GGA-PBE predicts that an atomically thin sheet of germanium selenide has an E<sub>vac</sub> − E<sub>CBM</sub> of 3.39 eV.
PW91 predicts that a sheet of GeBiSbTe4 has an E<sub>vac</sub> − E<sub>CBM</sub> of 4.24 eV.
rev-vdW-DF2 gives a sheet of Sn2Ge2SeTe3 (+0.8% biaxial strain in its plane) (remark: doubtful) an E<sub>vac</sub> − E<sub>CBM</sub> of 3.83 eV.
HSEsol predicts that an atomically thin sheet of InGaS<sub>2</sub> (lattice fixed to that of InGaSe<sub>2</sub>) (remark: doubtful) has an E<sub>vac</sub> − E<sub>CBM</sub> of 4.68 eV.
HSE gives an atomically thin sheet of tin monosulfide an E<sub>vac</sub> − E<sub>CBM</sub> of 3.49 eV.
HSE gives an atomically thin sheet of GeTiO<sub>3</sub> an E<sub>vac</sub> − E<sub>CBM</sub> of 3.51 eV.
TPSS gives an atomically thin sheet of Sn<sub>3</sub>MgO<sub>4</sub> (under an in-plane biaxial strain of +1.5%) (remark: doubtful) an E<sub>vac</sub> − E<sub>CBM</sub> of 1.95 eV.
LAK gives an atomically thin sheet of Pb<sub>3</sub>GeSe<sub>4</sub> (remark: doubtful) an E<sub>vac</sub> − E<sub>CBM</sub> of 2.68 eV.
r²SCAN predicts that an atomically thin sheet of WMo<sub>3</sub>SSe<sub>7</sub> (under an in-plane biaxial strain of +2%) (remark: doubtful) has an E<sub>vac</sub> − E<sub>CBM</sub> of 4.38 eV.
GGA-PBEsol predicts that a sheet of GaSbSTe2 (remark: doubtful) has an E<sub>vac</sub> − E<sub>CBM</sub> of 5.43 eV.
GGA-PBE gives an atomically thin sheet of aluminum thiophosphate (lattice fixed to that of CrPS<sub>4</sub>) an E<sub>vac</sub> − E<sub>CBM</sub> of 4.04 eV.
HSE predicts that an atomically thin sheet of molybdenum diselenide (lattice fixed to that of MoS<sub>2</sub>) has an E<sub>vac</sub> − E<sub>CBM</sub> of 3.64 eV.
GGA-PBEsol gives an atomically thin sheet of lead(II) sulfide (lattice fixed to that of PbSe) an E<sub>vac</sub> − E<sub>CBM</sub> of 3.22 eV.
DFT-LDA gives an atomically thin sheet of indium(I) chloride an E<sub>vac</sub> − E<sub>CBM</sub> of 2.62 eV.
PBEsol+SOC gives an atomically thin sheet of GST124 (uniaxially strained by +2% along a shortest lattice vector) an E<sub>vac</sub> − E<sub>CBM</sub> of 4.57 eV.
LAK predicts that an atomically thin sheet of MoSeTe (under an in-plane biaxial strain of +0.5%) (remark: doubtful) has an E<sub>vac</sub> − E<sub>CBM</sub> of 4.49 eV.